First-principles data

Compound; Space group; Case; Theory; Remark; Result
Ge1 O4 Si1; C2221; uniaxial strain ∥ [001]: -1%; PBEsol; -; volume per atom 14.3 Å3/atom
O8 Si3 Ti1; C2; -; PBEsol; -; formation energy from the elements -2.91 eV per atom
Al2 B1 N3; Immm; -; PBE+D3(BJ); -; conduction-band effective mass 0.73 m₀
B2 TiCo; Pm-3m; -; PW91; -; magnetic moment per atom 0.39 μ_B/atom
PtPdNi2Ge4 (platinum palladium nickel germanide); Pm; -; r²SCAN; -; "minimum first-shell coordination distance d_min of Pt 2.410 Å; maximum first-shell bond length around platinum 2.927 Å"
intermetallic Al2CuSn; P4mm; -; PET-MAD-S 1.6 (machine-learned potential); without LO-TO splitting; highest Γ-point phonon frequency 288 cm⁻¹
intermetallic Ti2Ni; Fd-3m; uniaxial ε_[001] = +2.4%, ε_⊥ = 0; PBEsol; -; "average nearest-neighbour interatomic distance 2.519 Å; minimum first-shell coordination distance d_min of Ti 2.461 Å; maximum first-shell bond length around titanium 3.022 Å"
CoPbH3 (cobalt lead hydride); Cmcm; -1.2% isotropic strain within the (010) plane; LDA; -; "DOS within ~0.2 eV of E_F 0.371 states/eV per atom; ΔE vs. the undeformed cell 1.975 meV/atom; average in-plane stress (tensile positive) -2.454 GPa"
Sr2RuTaO6; P4/mmm; -; PBE; -; magnetic moment per atom 0.08 μ_B/atom
t-Te; -; -0.5% isotropic strain within the (10-10) plane; PBE+D3(BJ); -; "ΔE vs. the undeformed cell 0.448 meV/atom; average in-plane stress (tensile positive) -0.354 GPa"
HfZrPdAl; F-43m; -; PET-OMat-S (machine-learned potential); -; "longitudinal acoustic velocity (polycrystalline average) 3.558 km/s; polycrystalline shear wave velocity 0.596 km/s; Debye temperature from elastic constants 76.50 K"
SrCaTi2O6 (strontium calcium titanium oxide); Cmcm; -1% isotropic strain within the (001) plane; PBEsol; -; "hole conductivity effective mass (directional harmonic mean) 1.500 m₀; ΔE vs. the undeformed cell 2.601 meV/atom; average in-plane stress (tensile positive) -3.554 GPa"